When monoclinic SrPbMgO2ICl in No. 8 (cell parameters taken from SrPbCdO2ICl) is calculated with MACE-MPA-0 (machine-learned potential), the softest optical mode frequency at q = 0 (negative if unstable) is 35.34 1/cm.
We ran DFT (r2SCAN) on tetragonal LiAgGa2S4 in No. 121 (-1.2% equibiaxial strain in (001)) and found that its softest optical mode frequency at q = 0 (negative if unstable) is 59.66 1/cm.
When Hf2ZnCu in P4/mmm is calculated with PET-OMAD-S (machine-learned potential), the softest optical mode frequency at q = 0 (negative if unstable) is 90.68 1/cm.
We ran PET-OMat-S (machine-learned potential) on TaMoVCrC2 in P4mm (+2% uniaxial strain along [110]) and found that its softest optical mode frequency at q = 0 (negative if unstable) is 132.2 1/cm.
When triclinic BeAg2SnTe3Se in No. 1 is calculated with DFT (r2SCAN), the softest optical mode frequency at q = 0 (negative if unstable) is 30.44 1/cm.
We ran MACE-MPA-0 (machine-learned potential) on monoclinic Sr4CdCuP2As2 in No. 6 and found that its softest optical mode frequency at q = 0 (negative if unstable) is 40.98 1/cm.
When NaLi2YAs2 in P-3m1 is calculated with MACE-MPA-0 (machine-learned potential), the softest optical mode frequency at q = 0 (negative if unstable) is 110.1 1/cm.
When cubic IrRh7 in No. 225 is calculated with GFN1-xTB (tight binding), the softest optical mode frequency at q = 0 (negative if unstable) is 101.8 1/cm.